Formula  Space group  Case  Theory  Remark  Result
amorphous HfO2 on amorphous InGa3Zn2O8  -  O atom (bonded to 1 Zn at 1.97 Å and 3 Hf at 2.00 to 2.58 Å; 3.6 Å from the defect's centre; 1.6 Å into the amorphous HfO2 from the interface) at an O vacancy (charge +2; 1.1 Å into the amorphous HfO2 from the interface) in a stack  PBEsol ΔSCF on HSE06 geometries  atoms' shifts narrowly missed their lab check; one small model of the interface; includes a wider rearrangement of the stack  core-level O 1s binding-energy shift (relative to the mean line inside the amorphous HfO2 without the defect) 0.55 eV; initial-state part of the O 1s shift (relative to the mean line inside the amorphous HfO2 without the defect) 0.60 eV; final-state (screening) part of the O 1s shift (relative to the mean line inside the amorphous HfO2 without the defect) -0.05 eV
adsorbate-free InAs(110)  -  etch step (*As)(*AsCl)(*Cl)2InCl → the surface without it + InCl3(g) (InCl3 leaving; once the site has reacted with 3 Cl2), lateral cell area of 1.57 nm²  RPBE//r2SCAN+rVV10  not checked against measurements; the saddle covers only part of the step  activation barrier 0.25 eV; overall barrier (largest rise from any state to a later one, desorption included) 0.32 eV
amorphous In-Zn oxide (In:Zn = 1:1)  -  O atom (bonded to 1 In and 2 Zn; 3.26 Å from the defect) at an O vacancy with one H 4.1 Å away (charge -1; as H on metal; the missing O was bonded to 2 In and 2 Zn; the metals nearest to the vacant site are Zn at 1.6 Å, In at 1.8 Å, In at 2.5 Å, In at 3.1 Å and Zn at 3.3 Å)  r2SCAN meta-GGA  not checked against measurements; a learned potential made the glass; metals trap two of the electrons, and in HSE06 such forms are almost never as stable as charge +1; without the cell's charged background, about 0.2 eV higher per unit of positive charge; with the core hole its sign may differ  initial-state O 1s binding-energy shift (relative to its element's mean in the defect-free film) -0.42 eV; initial-state O 1s binding-energy shift (relative to the same atom without the defect) 0.02 eV
gas-phase activation of CH4 by Ir(Me-amd)(CO) to give the oxidative addition product IrH(Me-amd)(CH3)(CO)  -  Me-amd: N,N'-dimethylacetamidinate  r2SCAN-D4//ωB97X-D3(BJ)  the same calculation in ωB97M-V missed its lab check on activation energies  transition-state enthalpy at 298 K (relative to the separated reactants, singlet path, step 2 of 2) -77.0 kJ/mol
cubic indium(III) oxide  -  O–Mo complex (O_i–Mo_In), charge state +1, at the In site coordinated by 6 O at 2.13–2.23 Å  r2SCAN meta-GGA  -  Bader charge of In (mean over 2 atoms 2.9 Å from the defect's centre) 1.96 e; Bader charge of In (one atom 3.2 Å from the defect's centre) 1.94 e; Bader charge of O (mean over 2 atoms 3.2 Å from the defect's centre) -1.25 e; Bader charge of O (mean over 3 atoms 3.4 Å from the defect's centre) -1.27 e; Bader charge of O (one atom 3.6 Å from the defect's centre) -1.28 e; Bader charge of In (one atom 3.8 Å from the defect's centre) 1.93 e
elementary step SiH2Cl2* → SiH2Cl* + Cl* on the Co/Si-terminated CoSi(100) surface precovered by 3.2 Me-amd nm⁻²  -  1.56 nm² cell, Me-amd: N,N'-dimethylacetamidinate  rev-vdW-DF2  not checked against measurements; it may split as it lands; the layer rearranges into a lower form than its reference; the layer has a lower arrangement that the search missed  reaction energy (each species adsorbed separately) -0.87 eV
C on Ga's site with added H near the interface of Si3N4 on the polar faces of GaN  -  Si3N4/GaN interface 1, gallium-polar (0001) orientation of the GaN, 5.7 Å into the GaN  r2SCAN meta-GGA  one site in one model; the passivant doesn't stay bonded at the defect; not checked against measurements  binding energy (positive if bound) relative to a free H atom (charge +1 before and after) 2.50 eV; binding energy (positive if bound) relative to a free H atom (Fermi level at the VBM of GaN) 4.26 eV; binding energy (positive if bound) relative to a free H atom (Fermi level at mid-gap of GaN) 3.08 eV
4H-silicon carbide  -  vacancy–B complex (VSi–BC), on the hexagonal site of Si and the quasi-cubic site of C, magnetic moment 1 μB at charge +2 and 0 μB at charge +1, metastable configuration at charge +1  HISS  it has rearranged away from the named sites; a lower state was found; one charge is never the lowest (negative U); the same atoms are lower as another defect; such values missed their lab check  emission width at 0 K (electron capture at charge +2) 0.43 eV; emission width at 0 K (hole capture at charge +1) 0.31 eV
zinc(II) oxide  -  Nb-on-Zn substitution (NbZn), charge state +3  r2SCAN + T-matrix  not checked against measurements; the defect's scattering is probably a little low; a charged defect's resonance can depend on the cell's size; the change in the bonds probably reaches beyond the atoms calculated  lowest resonant phonon-scattering frequency (sharp or broad, from the scattering phase shifts) 2.0 THz
Ni(CH2CHCH2)(CH2CHCH) adsorbed on Ni/Si-terminated NiSi(010) (axes b < a < c)  -  -  r2SCAN+rVV10//rev-vdW-DF2  the same calculation in rev-vdW-DF2 missed its lab check  formation energy (against Ni(s), CH4(g) and H2(g)) 4.64 eV
RuTi  Pm-3m  Y on Ru's site, rich limits set by the pure elements or spontaneous vacancies, ignoring other compounds  r2SCAN meta-GGA  not checked against measurements; may not be converged with the cell's size  solution energy (Ru-rich, Y from bulk Y) 4.77 eV; solution energy (Ti-rich, Y from bulk Y) 3.07 eV
α-cristobalite SiO2(101) at a coverage of 4.9 F/nm²  -  recoil ejection of F from the surface, θ = 50° from the outward normal, φ random over open azimuths, highest atom F bound to the surface by 1 F-Si bond, 1.63 nm² cell, T = 0 K  r2SCAN molecular dynamics  not checked against measurements; a weaker kick sends it skimming sideways, and might free it in the end  threshold recoil energy 8.66 eV; ratio of the threshold recoil energy to the frozen-atom removal energy 1.23
rhodium aluminide  Pm-3m, cubic  vacancy-mediated migration of Mn, substitutional on the Rh site, paired with a Rh vacancy, chemical potentials limited by the elemental phases or spontaneous vacancy formation, competing compounds neglected  RPBE on r2SCAN geometries  the same calculation in r2SCAN missed its lab check; an upper bound; diffusion in real samples may be far faster  activation energy of diffusion with equilibrium vacancies (Rh-rich) 4.68 eV; activation energy of diffusion with equilibrium vacancies (Al-rich) 3.10 eV
V_Ga near the interface of Si3N4 on polar Al0.25Ga0.75N surfaces  -  at 3.2 Å into Al0.25Ga0.75N off interface 1, the Al0.25Ga0.75N (0001) metal-polar face bordering Si3N4, with bonds to 4 N  HSE06 hybrid DFT  one site in one model; a metastable level; the defect moves or rebonds away from this site; includes a wider rearrangement of the stack; this method missed its lab check  transition level above valence band of Al0.25Ga0.75N (+3/+2) 1.14 eV; transition level below conduction band of Al0.25Ga0.75N (+3/+2) 2.58 eV; transition level above valence band of amorphous Si3N4 (+3/+2) 0.36 eV; transition level below conduction band of amorphous Si3N4 (+3/+2) 4.08 eV
Co(NO)* → Co* + NO* on the Co/Si-terminated CoSi2(110) surface  -  -  RPBE//rev-vdW-DF2  -  activation barrier from the adsorbed reactant 0.16 eV
gaseous WCl4(OiPr)2  -  name: tetrachlorodiisopropoxotungsten  binary-encounter-Bethe (BEB) theory on G0W0 levels//ωB97X-D3(BJ)  not checked against measurements  total electron-impact ionization cross section at 12 eV 1.00 Å²; total electron-impact ionization cross section at 15 eV 5.27 Å²; total electron-impact ionization cross section at 20 eV 14.5 Å²; total electron-impact ionization cross section at 30 eV 27.3 Å²; total electron-impact ionization cross section at 50 eV 37.6 Å²; total electron-impact ionization cross section at 70 eV 39.7 Å²
adsorbed HCOOH on Rh(211) with preadsorbed CO at 9.4 per nm²  -  simulation cell of 1.07 nm² in the surface plane  r2SCAN+rVV10//rev-vdW-DF2  the same calculation in rev-vdW-DF2 missed its lab check on clean surfaces; the slab's lower magnetic state isn't used  adsorption energy (negative if bound) -1.02 eV; change in adsorption energy from the clean surface (positive if weaker) 0.17 eV
aqueous cleavage of the B-N bond of B(NH2)2-NHB(NH2)2 (a cluster model of boron nitride) by water  -  extra explicit H2O: 3, medium: pure water, mechanism: associative  ωB97M-V/SMD//B3LYP-D4  this method missed its lab check  Gibbs energy of the reactant complex relative to the separated reactants (25 °C) 14.6 kJ/mol; Gibbs energy of the first transition state relative to the separated reactants (B-O forms, 25 °C) 96.9 kJ/mol; Gibbs energy of the first intermediate relative to the separated reactants (adduct, 25 °C) 18.5 kJ/mol; Gibbs energy of the second intermediate relative to the separated reactants (adduct, 25 °C) 48.0 kJ/mol; Gibbs energy of the third intermediate relative to the separated reactants (adduct, 25 °C) 37.9 kJ/mol; Gibbs energy of the fourth transition state relative to the separated reactants (B-N breaks, 25 °C) 39.8 kJ/mol
GaN(0001), with three F for every four top Ga atoms, after replacing 5.7 N per nm² by 3 F each  -  removal of one surface atom as GaF3(g), 1.05 nm² cell  r2SCAN+rVV10  not checked against measurements; a rebuilt layer, which a real surface needn't reach; an upper bound; the polar slab has an unscreened field  removal energy (at the easiest site found, with any ligands taken from the surface) 2.27 eV
gaseous TiCl2(NEtMe)  -  name: dichloro(ethylmethylamido)titanium  G0W0@ωB97X-D3(BJ)//ωB97X-D3(BJ)  not checked against measurements  binding energy of occupied level 7 (counted from the highest, with levels of like energy grouped) 12.9 eV; binding energy of occupied level 8 (counted from the highest, with levels of like energy grouped) 12.9 eV; binding energy of occupied level 9 (counted from the highest, with levels of like energy grouped) 13.1 eV; binding energy of occupied level 10 (counted from the highest, with levels of like energy grouped) 13.6 eV; binding energy of occupied level 11 (counted from the highest, with levels of like energy grouped) 14.4 eV; binding energy of occupied level 12 (counted from the highest, with levels of like energy grouped) 14.6 eV
surface reaction Si3H8* → SiH3SiHSiH3* + H* on silicon-terminated tetragonal WSi2(112) precovered with 9.6 CO/nm²  -  simulation cell of 1.24 nm² in the surface plane  harmonic transition-state theory on RPBE//rev-vdW-DF2  the surface itself rearranges; the layer rearranges into a lower form than its reference; the layer has a lower arrangement that the search missed; counts from the reactant's rearranged layer; the top may be too high, as its layer is in a higher form than the reactant's; the search may have missed a lower arrangement of the layer; may include a further rebuilding of the surface; the layer is metastable; the reactant is unbound in this method, so this means little  log10 of the forward rate constant in s⁻¹ (200 °C) -14.2; log10 of the forward rate constant in s⁻¹ (300 °C) -9.7; log10 of the forward rate constant in s⁻¹ (400 °C) -6.5
beta-silicon nitride  -  Tc-on-Si substitution (TcSi), charge -2, spin 1/2, about C1 symmetry, nucleus: Si with 4 N at 1.64 to 1.77 Å, 2.94 Å from the atom with the most spin  r2SCAN on HSE06 geometries  the isotropic part lacks core polarization  isotropic ²⁹Si hyperfine coupling a -16.9 MHz; axial ²⁹Si hyperfine coupling b (A∥ = a + 2b) -1.24 MHz
(10-10) surface of AlN, otherwise clean  -  reaction C2H5* + H* → C2H6(g) (recombinative desorption) at two top atoms that face each other across a trough (Al-C2H5 and N-H), periodic cell with a 1.23 nm² cross section  HSE06-D3(BJ)//r2SCAN+rVV10  its k-points omit Γ, so the gap may be too wide; the saddle covers only part of the step  calculated gap of the thin slab with its surface states (at the transition state) 3.78 eV
monoclinic zirconium dioxide  P21/c, monoclinic  Sr–N complex (SrZr–NO), charge +2, spin 1/2, on the O site with 3 Zr at a mean 2.09 Å, about C1 symmetry, nucleus: Zr with 7 O at 2.01 to 2.32 Å and 1 N at 2.63 Å, 2.63 Å from the atom with the most spin  HSE06 hybrid DFT  the isotropic part is numerically unsure by about 3 MHz; the isotropic part lacks core polarization  principal ⁹¹Zr hyperfine value (smallest in size) -8.12 MHz; principal ⁹¹Zr hyperfine value (middle in size) -9.36 MHz; principal ⁹¹Zr hyperfine value (largest in size) -11.9 MHz